Q: What does PBE+D3 give for ordered CdSe0.4Te0.6 in No. 119?
A: The computed widest gap near the Fermi level is 0.650 eV and the computed gap between filled and empty levels is 0.650 eV.
As measured, CdSe0.4Te0.6 (alloy) has a band gap of 1.32 eV (minimum of gap versus composition).

Task: estimate the r²SCAN result for MoTaO4 in P-421m.
Answer: density of states within about 0.4 eV of the Fermi level 0.374 states/eV per atom

Task: estimate the PBE result for an atomically thin sheet of Bi2Sb4Te9.
Answer: electron affinity 4.41 eV

Q: What does revTPSS give for MgO6Sn5 in No. 6?
A: The hole mass (harmonic mean over directions) is 0.962 m_e.

Q: What does PBEsol give for the (010) surface of Mg4ZnO5 in Immm (8.4 Å film)?
A: The computed band gap is 2.78 eV.

Q: What does PBEsol give for Al2NP in Pmn21?
A: The bulk modulus is 119 GPa.

Q: What does PET-OMat-S (machine-learned potential) give for B2CoNi3 in No. 42 (remark: without LO-TO splitting)?
A: The highest zone-center phonon frequency is 492 cm-1.

Q: What does rigid-ion Morse (force field) give for O5Sn2Zn in No. 63?
A: The volume is 12.9 Å³/atom.

Q: What does PBEsol give for SnGe4Si7 in P1?
A: The computed gap between filled and empty levels is 0.144 eV.

Task: estimate the PBE+D3(BJ) result for an atomically thin sheet of ordered InSe0.5S0.5 in No. 186 (1-layer).
Answer: cleavage energy 0.29 J/m2

Task: estimate the PBE result for the ordered ZnSe0.4Te0.6(11-20) surface in No. 160 (8.4 Å slab).
Answer: ionization energy 5.28 eV

Q: What does PBE give for a sodium dopant on a hafnium site in CHfNZr in No. 160 (1 out of 7)?
A: The substitution energy is 3.96 eV.